First-principles data

| Formula | Symmetry | Case | Theory | Remark | Ionization potential [eV] |
|---|---|---|---|---|---|
| MoSeTe | Cm | 2D slab, 2-layer-thick film | rev-vdW-DF2 | doubtful | 5.1 |